DFT results

| Formula | Symmetry | Case | Method | Atomic volume [Å³ per atom] |
|---|---|---|---|---|
| Al4AsS3 | I4/mmm | - | DFT (LDA) | 16.8 |
| tetragonal InSn | P4/mmm, tetragonal | - | DFT (r2SCAN) | 26.9 |
| tetragonal Ti2AgZn | I4/mmm, tetragonal | - | PET-OMat-S (machine-learned potential) | 16.5 |
| cubic SrPd7 | Fm-3m, cubic | - | r²SCAN+D3(BJ)-ATM+SOC | 16.3 |
| rhombohedral CdZn4SeTe4 | R3m, rhombohedral | +1.2% (10-10) biaxial strain | HISS | 28.9 |
| cubic Hf2RuZn | Fm-3m, cubic | - | r²SCAN+D3(BJ)+SOC | 17.2 |
| triclinic Si2Sb2Te3Se3 | P1, triclinic | - | r²SCAN+D3(BJ) | 29.5 |
| cubic TiFeCoGa | F-43m, cubic | - | HSEsol | 11.5 |